Simulation summary

## Au in #225, +1.5% [111] uniaxial strain, lateral dimensions fixed
r²SCAN results
phonon-limited resistivity at 300 K: 3.2 μΩ cm
expt.: unstrained Au (fcc, Fm-3m): resistivity 2.2 μΩ cm (300 K)

## Li2O in #136, uniaxial strain ε = +0.75% along [100]
HSE06 results
calculated band gap: 5.19 eV
expt.: unstrained Li2O (Fm-3m): band gap 8.0 eV (single crystal)

## BiSeBr in #186, under biaxial strain of +2.25% in the (0001) plane
HSE06+D3 results
lattice constant a: 4.227 Å
lattice constant c: 12.85 Å
density: 6.143 g/cm³
mean distance to the nearest neighbour: 2.922 Å
shortest distance from Bi to its first shell of neighbours: 2.850 Å
longest distance from Bi to its first shell of neighbours: 3.067 Å
expt.: unstrained BiSeBr (Pnma): density 6.94 g/cm³ (298 K, X-ray)

## Pb2Ge2SeSTe2 in #6
N12 results
remark: doubtful: the cells may differ in a second way, such as a distortion that only some of them made, so their differences needn't come from the stated change
volume: 28.1 Å³/atom

## W2V2CN3 in Pm, on the lattice of Nb2V2CN3
r2SCAN+rVV10 results
density of states within about 0.2 eV of the Fermi level: 0.448 states/eV per atom

## Ru2ZnMo3V6 in #71
PBEsol results
bulk modulus: 239 GPa

## AlBiO2S in #99
HSE06 results
remark: doubtful: it includes the strain energy of another functional's geometry
energy of formation: -1.68 eV/atom

## Sr2TiNbO6 in I4/m, +3% uniaxial strain along [110], other dimensions held
AM05 results
density of states within about 0.2 eV of the Fermi level: 0.217 states/eV per atom